We ran r2SCAN-D4/SMD//B3LYP-D4 on the Si–O bond-breaking reaction with two HF in aqueous etching of SiO2, modeled by the Si(OSiH3)(OH)2-OH cluster (associative mechanism, 3 additional explicit waters, preformed etchant complex at 1 mol/L) (remark: this method missed its lab check) and found that its ΔG of the reactant complex vs. separated reactants (25 °C) is 13.8 kJ/mol, its Gibbs free energy of the first transition state (Si-F bond formation and H transfer) relative to the separated reactants at 25 °C is 51.8 kJ/mol, its ΔG for forming the first intermediate, an adduct, from the separate reactants at 25 °C is 30.1 kJ/mol, its ΔG(separated reactants → TS2) at 25 °C with 3 H transfers in TS2 is 32.4 kJ/mol, its ΔG of the second intermediate vs. separated reactants (adduct, 25 °C) is 15.2 kJ/mol and its relative Gibbs energy of intermediate 3 (adduct, 25 °C, separated reactants = 0) is 21.3 kJ/mol.

When the aqueous reaction of water with the MoO3 model cluster MoO2(OH)-OMoO2OH that breaks the Mo–O bond (no extra explicit waters, [etchant] = 1 mol/L, by hydrolysis) is calculated with LC-ωPBE-D3(BJ)/SMD//B3LYP-D4 (remark: this method missed its lab check; includes the metal's uptake of water; the metal may hold too few waters; forms with a further bridge, which can be much lower, were left out), the ΔG of the reactant complex vs. separated reactants (25 °C) is 7.9 kJ/mol, the ΔGTS relative to the free reactants for Mo–O bond scission at 25 °C is 35.2 kJ/mol and the Gibbs energy ΔG of the post-reactive complex relative to the reactants at infinite separation (25 °C) is 30.4 kJ/mol.

We ran ωB97M-V/SMD//B3LYP-D4 on Si–Si bond scission in SiH2(OH)-SiH3 (Si cluster model) by aqueous F⁻ in the presence of NH4⁺ (associative mechanism, 3 additional explicit waters, preformed etchant complex at 1 mol/L) (remark: this method missed its lab check) and found that its ΔG of the reactant complex vs. separated reactants (25 °C) is 19.5 kJ/mol, its Gibbs free energy of the first transition state (Si-F bond formation) relative to the separated reactants at 25 °C is 41.4 kJ/mol, its ΔG for forming the first intermediate, an adduct, from the separate reactants at 25 °C is 29.5 kJ/mol, its free energy of the Si–Si cleavage transition state TS2 at 25 °C relative to the reactants at infinite separation is 55.8 kJ/mol, its G(INT2) − G(separated reactants) at 25 °C (bond broken, new group on the center) is 41.5 kJ/mol and its Gibbs energy ΔG of the post-reactive complex relative to the reactants at infinite separation (25 °C) is -83.9 kJ/mol.

When OH⁻-induced Si–Si cleavage of SiH2(SiH3)-SiH3 in water (cluster model for Si) (with 6 extra explicit water molecules and 1 M etchant, via an associative route) is calculated with ωB97M-V/SMD//B3LYP-D4 (remark: this method missed its lab check), the ΔG of the reactant complex vs. separated reactants (25 °C) is 29.0 kJ/mol, the Gibbs free energy of the first transition state (Si-O bond formation) relative to the separated reactants at 25 °C is 46.8 kJ/mol, the ΔG for forming the first intermediate, an adduct, from the separate reactants at 25 °C is 32.8 kJ/mol, the free energy of the Si–Si cleavage transition state TS2 at 25 °C relative to the reactants at infinite separation is 55.4 kJ/mol, the G(INT2) − G(separated reactants) at 25 °C (bond broken, new group on the center) is 36.4 kJ/mol and the ΔG(TS3, H transfer) vs. separated reactants at 25 °C is 37.0 kJ/mol.